{"formula": "amorphous InGaZnO₄ (a-InGaZnO₄)", "case": "Ga atom (bonded to 4 O; 3.84 Å from the defect) at an O vacancy holding two H (charge +2; as one H on metal and a hydroxyl; the missing O was bonded to 3 In and 1 Zn; nearest metals In at 1.8 Å, Zn at 2.0 Å, In at 2.4 Å, In at 2.6 Å and Ga at 3.5 Å)", "xc": "HSE06 on r2SCAN geometries", "remark": "such values missed their lab check; a learned potential made the glass; includes a lasting rearrangement of the glass; the sign means little, as η is near 1", "quadrupole interaction constant C_Q of the ⁷¹Ga nucleus [MHz]": 23.4}
{"formula": "amorphous Ga2O3", "case": "Ga atom (bonded to 5 O at 1.85 to 2.15 Å) (the lower in coupling of 2 such), defect-free, quenched sample 2", "xc": "LAK on r2SCAN geometries", "remark": "such values missed their lab check; a learned potential made the glass", "quadrupole interaction constant C_Q of the ⁷¹Ga nucleus [MHz]": -21.4}
{"formula": "amorphous oxide with a metal composition of In:Ga:Zn = 1:3:2", "case": "Ga atom (neighbours O at 1.90, 1.95, 1.98 and 2.03 Å; H at 1.69 Å; nearest metal Zn at 2.82 Å; 1.69 Å from the defect) at an O vacancy holding one H (charge -1; as H on metal; the missing O was bonded to 1 Ga and 3 Zn; nearest metals Ga at 1.6 Å, Zn at 1.6 Å, Ga at 2.0 Å, Ga at 3.2 Å and Ga at 3.3 Å)", "xc": "HSE06 on r2SCAN geometries", "remark": "such values missed their lab check; a learned potential made the glass; it may ionize in a larger cell; metals trap two of the electrons, and in HSE06 such forms are almost never as stable as charge +1", "quadrupole interaction constant C_Q of the ⁷¹Ga nucleus [MHz]": -20.4, "electric field gradient asymmetry parameter": 0.78}
{"formula": "a-Ga-Zn-O (cation ratio Ga:Zn = 5:1)", "case": "Ga atom (bonded to 5 O; 2.80 Å from the defect) at interstitial H (charge -1; as a hydroxyl; nearest metals Ga at 2.4 Å, Ga at 2.6 Å, Ga at 2.6 Å, Ga at 2.8 Å and Zn at 2.8 Å)", "xc": "HSE06 on r2SCAN geometries", "remark": "such values missed their lab check; a learned potential made the glass; it may ionize in a larger cell; metals trap two of the electrons, and in HSE06 such forms are almost never as stable as charge +1; includes a lasting rearrangement of the glass", "quadrupole interaction constant C_Q of the ⁷¹Ga nucleus [MHz]": -22.9}
{"formula": "amorphous oxide with a metal composition of In:Ga:Zn = 1:2:1", "case": "Ga atom (bonded to 4 O; 3.72 Å from the defect) (the lower in coupling of 2 such) at an O vacancy (charge 0; the missing O was bonded to 3 In and 1 Ga; nearest metals In at 1.3 Å, Ga at 2.0 Å, In at 2.4 Å, In at 2.5 Å and Zn at 3.1 Å)", "xc": "LAK on r2SCAN geometries", "remark": "such values missed their lab check; a learned potential made the glass; the sign means little, as η is near 1", "quadrupole interaction constant C_Q of the ⁷¹Ga nucleus [MHz]": 18.2}